Simulation summary

crystal	space group	case	theory	least direct gap by G0W0 from r2SCAN [eV]	excess of the least direct gap over the band gap by G0W0 from r2SCAN [eV]
trigonal LiScTe2	P-3m1, #164	start: r²SCAN	G0W0@r2SCAN	2.42	0.79